DFT results

V4ZnGeC2 (space group P-6m2) was studied in PBEsol+DMFT, where its largest lasting moment of a d shell in the paramagnet equals 0.177 μB and its largest instantaneous moment of a d shell equals 1.829 μB.
The (010) facet of TiMo3 (space group Cmmm, No. 65) (11.2 Å slab) was studied in HSEsol, where its theoretical band gap equals 0.00 eV.
The point defect Ag_{Rh} in FeRh2In (space group Fm-3m, No. 225) (substituted fraction x = 1/16) was studied in PBEsol+DMFT, where its largest lasting moment of a d shell in the paramagnet equals 3.021 μB and its largest instantaneous moment of a d shell equals 3.135 μB.
The point defect V_{Se}^0 in MoSeTe (space group P6_3mc, No. 186) (24 atoms/cell) was studied in rev-vdW-DF2, where its theoretical gap between filled and empty levels equals 0.092 eV.
The (100) surface of Y3AsS2 (space group Immm) (5.9 Å film) was studied in HSE06 hybrid DFT (remark: doubtful: it includes the strain energy of another functional's geometry), where its surface energy equals 1.20 J/m².
Zn3SiGe2P6 (space group C2, No. 5) was studied in HSE06 hybrid DFT, where its bulk modulus equals 87 GPa.
Within HSE06 hybrid DFT, the point defect Al_{As}^0 (site 1 of 4) in GaAl6As7 (space group I-4m2, No. 119) (28 atoms/cell) (remark: doubtful: the moment doesn't fit the electron count, so bands are partly filled on this k-mesh) is found to have a theoretical widest gap near the Fermi level of 0.545 eV, a theoretical gap between filled and empty levels of 0.000 eV, a net spin moment of the cell of 1 μB and a largest spin moment on one atom of 0.180 μB.
LiSbO3 (space group R-3c) was studied in MGGAC, where its theoretical smallest direct gap equals 3.374 eV.